* MgVO3 (magnesium vanadium oxide) in Cmcm, (1 1 0) facet, 9.3 Å thick film: N12-SX VBM depth below vacuum 5.5 eV
* SrCuAs (strontium copper arsenide), film, in (11-20) orientation,, ca. 8 Å thick, in the ordered crystal's own setting: GGA-PBEsol VBM depth below vacuum 3.3 eV
* BaIn2Te4 in P4/nbm, (101) surface, 8.1 Å film: r²SCAN VBM depth below vacuum 5.4 eV
* RuPS in P21/c, (100) surface, 16.0 Å film: HISS+SOC VBM depth below vacuum 5.8 eV
* BaPdO3 (barium palladium oxide) in C2/m, (1 0 0) facet, 19.5 Å thick film: r²SCAN VBM depth below vacuum 4.0 eV
* SnHg3S4 (tin mercury sulfide) in I-42m, (1 0 0) facet, 15.0 Å thick film: r²SCAN VBM depth below vacuum 4.9 eV
* (1 0 1)-oriented Rb2TeAt6 surface in I4/m, 20.2 Å thick film: r²SCAN VBM depth below vacuum 5.7 eV
* 1T-platinum diselenide, free-standing 2D crystal, 1L nanosheet: rev-vdW-DF2 VBM depth below vacuum 5.9 eV
* Rb2SrSnTe4 (rubidium strontium tin telluride) in I-42m, (1 0 0) facet, 13.0 Å thick film: r²SCAN VBM depth below vacuum 5.5 eV
* Rb2MgCdF6 (rubidium magnesium cadmium fluoride) in Fm-3m, (1 1 0) facet, 11.9 Å thick film: HSE12s VBM depth below vacuum 8.8 eV
* Al3B2As5 in Imm2, (100) surface, 5.6 Å film: HISS VBM depth below vacuum 5.9 eV
* (1 0 0)-oriented Hf2N2Se surface in Immm, 12.4 Å thick film: r²SCAN VBM depth below vacuum 4.1 eV